DFT results

With r2SCAN meta-GGA, we obtain for the (100) surface plane of AuSnSrZn2 in No. 107 (film thickness 8.9 Å) (remark: doubtful) a density of electronic states g(E) within roughly 0.2 eV on either side of the Fermi level of 0.329 states/eV per atom.

With r2SCAN meta-GGA, we obtain for a (110) slab of CaS2Y (around 11 Å thick, {100} surface in the parent cubic setting) a density of electronic states g(E) within roughly 0.2 eV on either side of the Fermi level of 0.273 states/eV per atom.

Calculations on the (110) surface plane of HfN5NbZr3 in No. 107 (film thickness 9.0 Å) with DFT (PBEsol) (remark: doubtful: the cells may differ in a second way, such as a distortion that only some of them made, so their differences needn't come from the stated change) yield a density of electronic states g(E) within roughly 0.2 eV on either side of the Fermi level of 0.322 states/eV per atom.

Calculations on Ni2CuGe4 in R-3m with r2SCAN meta-GGA yield a density of electronic states g(E) within roughly 0.2 eV on either side of the Fermi level of 0.336 states/eV per atom.

With r2SCAN meta-GGA, we obtain for the (101) surface plane of AuIrSr4 in No. 123 (film thickness 16.9 Å) a density of electronic states g(E) within roughly 0.2 eV on either side of the Fermi level of 0.399 states/eV per atom.

Calculations on the (100) surface plane of HfSiTi in No. 129 (film thickness 11.2 Å) with DFT (PBEsol) yield a density of electronic states g(E) within roughly 0.2 eV on either side of the Fermi level of 1.059 states/eV per atom.

With DFT (PBEsol), we obtain for the (110) surface plane of AgPtY2 in No. 123 (film thickness 9.9 Å) (remark: doubtful) a density of electronic states g(E) within roughly 0.2 eV on either side of the Fermi level of 0.767 states/eV per atom.

With DFT-LDA, we obtain for the (101) surface plane of Bi3C2Sc6 in No. 139 (film thickness 4.3 Å) a density of electronic states g(E) within roughly 0.2 eV on either side of the Fermi level of 0.963 states/eV per atom.

Calculations on Ga5Ti4V in No. 123 with DFT-LDA yield a density of electronic states g(E) within roughly 0.2 eV on either side of the Fermi level of 0.686 states/eV per atom.

Calculations on the (11-20) surface of CaYSeS in R3m (5.9 Å film) with r2SCAN meta-GGA yield a density of electronic states g(E) within roughly 0.2 eV on either side of the Fermi level of 0.430 states/eV per atom.

Calculations on CoSn4 in No. 125 with r2SCAN+rVV10 yield a density of electronic states g(E) within roughly 0.2 eV on either side of the Fermi level of 0.395 states/eV per atom.

With HSE06 hybrid DFT, we obtain for Ni2P3V4 in No. 38 a density of electronic states g(E) within roughly 0.2 eV on either side of the Fermi level of 0.447 states/eV per atom.